When PbAgRb₂Cl₆ (space group P2₁/c, #14) is calculated with r2SCAN+rVV10, the resistivity–mean free path product along the worst axis is 73.9 ×10⁻¹⁶ Ω m².